## ordered MgSe$_{0.75}$S$_{0.25}$ in #160
HSE06 results
calculated band gap: 3.69 eV

## Hf2GeO6 in C2/c
r²SCAN results
calculated band gap: 5.01 eV

## rhombohedral NaScC₂O₆ in R3̄, no. 148
r²SCAN results
calculated band gap: 4.53 eV

## Sr3RuO5 in P4/mbm
r²SCAN results
calculated band gap: 0.00 eV

## Cs2Mg2Be3F12 in P213
DD-RSH-CAM with spin-orbit coupling results
calculated band gap: 14.23 eV

## MnFe$_{2}$Pd in #119
r²SCAN results
calculated band gap: 0.00 eV

## NaMnMoO$_{4}$F in #15
r2SCAN+U results
calculated band gap: 2.86 eV

## Ba3LaRu2O9 in P63/mmc
HSE06 results
calculated band gap: 1.66 eV